Computed values

Ca<sub>5</sub>Pt<sub>2</sub>Ag (space group #140); DFT-r2SCAN; mean Bader basin volume (Ca): 16.8 Å³; mean Bader basin volume (Pt): 38.8 Å³; mean Bader basin volume (Ag): 54.6 Å³
BaCu<sub>2</sub>Ge<sub>2</sub> (space group #129); DFT-r2SCAN; mean Bader basin volume (Ba): 24.5 Å³; mean Bader basin volume (Cu): 16.2 Å³; mean Bader basin volume (Ge): 21.7 Å³
Ce<sub>2</sub>CdN<sub>2</sub>Se<sub>2</sub> (space group #137); DFT-r2SCAN; mean Bader basin volume (Ce): 18.0 Å³; mean Bader basin volume (Cd): 21.3 Å³; mean Bader basin volume (N): 12.6 Å³; mean Bader basin volume (Se): 31.9 Å³
C<sub>10</sub>H<sub>4</sub>N<sub>2</sub>S<sub>2</sub> (space group #2); r2SCAN+rVV10; mean Bader basin volume (C): 10.6 Å³; mean Bader basin volume (H): 5.7 Å³; mean Bader basin volume (N): 21.8 Å³; mean Bader basin volume (S): 22.7 Å³
MoMnFe (space group #166); DFT-r2SCAN; mean Bader basin volume (Mo): 15.5 Å³; mean Bader basin volume (Mn): 11.4 Å³; mean Bader basin volume (Fe): 11.7 Å³
Zr<sub>6</sub>ZnN (space group #2); DFT-r2SCAN; mean Bader basin volume (Zr): 20.3 Å³; mean Bader basin volume (Zn): 24.1 Å³; mean Bader basin volume (N): 12.1 Å³
BaSrCa<sub>2</sub>In<sub>4</sub> (space group #166); DFT-r2SCAN; mean Bader basin volume (Ba): 28.7 Å³; mean Bader basin volume (Sr): 21.3 Å³; mean Bader basin volume (Ca): 16.9 Å³; mean Bader basin volume (In): 43.5 Å³
Ca<sub>2</sub>CuZn<sub>6</sub> (space group #164); DFT-r2SCAN; mean Bader basin volume (Ca): 13.9 Å³; mean Bader basin volume (Cu): 19.3 Å³; mean Bader basin volume (Zn): 18.9 Å³
Pd<sub>2</sub>Cu<sub>5</sub>Ag<sub>2</sub> (space group #12); DFT-r2SCAN; mean Bader basin volume (Pd): 16.2 Å³; mean Bader basin volume (Cu): 11.7 Å³; mean Bader basin volume (Ag): 15.4 Å³
TlHgSnBr<sub>5</sub> (space group #15); r2SCAN+rVV10; mean Bader basin volume (Tl): 33.9 Å³; mean Bader basin volume (Hg): 26.5 Å³; mean Bader basin volume (Sn): 23.8 Å³; mean Bader basin volume (Br): 39.1 Å³
C<sub>8</sub>H<sub>14</sub>O<sub>5</sub> (space group #4); r2SCAN+rVV10; mean Bader basin volume (C): 7.0 Å³; mean Bader basin volume (H): 5.8 Å³; mean Bader basin volume (O): 13.6 Å³
Cs<sub>2</sub>AgCl<sub>2</sub>F<sub>2</sub> (space group #64); r2SCAN+rVV10; mean Bader basin volume (Cs): 34.3 Å³; mean Bader basin volume (Ag): 16.3 Å³; mean Bader basin volume (Cl): 33.0 Å³; mean Bader basin volume (F): 14.6 Å³
Hf<sub>6</sub>ZnBi<sub>2</sub> (space group #189); DFT-r2SCAN; mean Bader basin volume (Hf): 19.0 Å³; mean Bader basin volume (Zn): 20.0 Å³; mean Bader basin volume (Bi): 31.4 Å³
CaCuAu11 (space group C2/m); DFT-r2SCAN; mean Bader basin volume (Ca): 14.0 Å³; mean Bader basin volume (Cu): 11.4 Å³; mean Bader basin volume (Au): 19.7 Å³
Sc<sub>2</sub>NiPt<sub>9</sub> (space group #123); DFT-r2SCAN; mean Bader basin volume (Sc): 9.0 Å³; mean Bader basin volume (Ni): 10.2 Å³; mean Bader basin volume (Pt): 17.3 Å³
NaRaScSi2O7 (space group P21/m); DFT-r2SCAN; mean Bader basin volume (Na): 9.6 Å³; mean Bader basin volume (Ra): 25.7 Å³; mean Bader basin volume (Sc): 8.3 Å³; mean Bader basin volume (Si): 2.8 Å³; mean Bader basin volume (O): 16.3 Å³
CsUTiTe<sub>5</sub> (space group #51); r2SCAN+rVV10; mean Bader basin volume (Cs): 37.5 Å³; mean Bader basin volume (U): 22.0 Å³; mean Bader basin volume (Ti): 10.9 Å³; mean Bader basin volume (Te): 39.6 Å³
Mn<sub>2</sub>Cu<sub>3</sub>Sb<sub>4</sub> (space group #194); DFT-r2SCAN; mean Bader basin volume (Mn): 11.8 Å³; mean Bader basin volume (Cu): 14.0 Å³; mean Bader basin volume (Sb): 25.6 Å³
BaFeMo<sub>2</sub>O<sub>8</sub> (space group #12); r2SCAN+U; mean Bader basin volume (Ba): 24.7 Å³; mean Bader basin volume (Fe): 9.2 Å³; mean Bader basin volume (Mo): 11.3 Å³; mean Bader basin volume (O): 17.7 Å³
NiRh<sub>2</sub>Zn<sub>4</sub> (space group #139); DFT-r2SCAN; mean Bader basin volume (Ni): 13.0 Å³; mean Bader basin volume (Rh): 17.6 Å³; mean Bader basin volume (Zn): 12.7 Å³
Cs3TeF8 (space group I-42m); DFT-r2SCAN; mean Bader basin volume (Cs): 36.6 Å³; mean Bader basin volume (Te): 9.8 Å³; mean Bader basin volume (F): 15.0 Å³
Hf<sub>3</sub>TiN (space group #221); DFT-r2SCAN; mean Bader basin volume (Hf): 19.6 Å³; mean Bader basin volume (Ti): 16.8 Å³; mean Bader basin volume (N): 12.0 Å³
NaLiPdSe2 (space group Cmc21); DFT-r2SCAN; mean Bader basin volume (Na): 9.2 Å³; mean Bader basin volume (Li): 4.1 Å³; mean Bader basin volume (Pd): 22.7 Å³; mean Bader basin volume (Se): 32.9 Å³
LaTa4O12 (space group Im-3m); DFT-r2SCAN; mean Bader basin volume (La): 16.9 Å³; mean Bader basin volume (Ta): 9.0 Å³; mean Bader basin volume (O): 15.2 Å³